DFT results

Na2NiO2 (space group P-3m1) by vdW-DF-cx -> net magnetic moment μ 0.25 μ_B/atom
MoSnS4 (space group No. 115) by SCAN (remark: doubtful: it includes the strain energy of another functional's geometry) -> E_form -0.14 eV/atom
CuSn (space group No. 191), (0001)-plane biaxial strain: +2.4%, cell clamped out of plane by PBEsol -> density of states within about 0.2 eV of the Fermi energy 0.411 states/eV per atom, elastic strain energy 11.81 meV per atom, average of the two in-plane principal stresses (tension taken as positive) 4.097 GPa
Heusler MnRu2Si (space group Fm-3m) by PET-OMat-S (machine-learned potential) -> average volume per atom 12.9 A^3/atom
antiperovskite Ca3NBi by LDA (remark: doubtful: the gap is so narrow that the bands may be inverted) -> hole effective mass (harmonic mean over directions) 0.101 m₀
LiCoMnO4 (space group No. 74) by PBE+U -> net magnetic moment μ 0.43 μ_B/atom
NbMoAs2 (space group No. 25) by PBEsol -> density of states within about 0.2 eV of the Fermi energy 0.427 states/eV per atom, mean carrier speed at the Fermi energy 4.026 10⁵ m/s
VMoSe4 (space group No. 187), in the unit cell of TaMoSe4 by LDA -> net magnetic moment μ 0.14 μ_B/atom
TiSiO4 (space group No. 216) by HSE03 -> calculated band gap Eg 5.44 eV
ZrTa4C5 (space group C2/m), -1.2% biaxial strain in the (001) plane by LDA -> calculated band gap Eg 0.00 eV
Fe5Co4Pd (space group No. 123), under biaxial strain of -1% in the (001) plane by PBE -> average volume per atom 11.9 A^3/atom
Rb4KNaAu2O2 (space group No. 123) by CHGNet 0.3.0 (machine-learned potential) -> average volume per atom 31.7 A^3/atom